Calculated properties

Within PET-OMat-S (machine-learned potential), HfPbPd (#62) is found to have a bulk elastic modulus of 76 GPa.
Within HSE06 hybrid DFT, MgHgGe2P4 (I-4) (+2.4% uniaxial strain along [001]) is found to have a photon energy at which the absorption coefficient reaches 10 μm⁻¹ of 2.634 eV, a reflectance (589 nm) of 31.92 %, an index of refraction at 589 nm of 3.586, a k (589 nm) of 0.197, an index of refraction at 193 nm of 1.950 and a k (193 nm) of 2.531.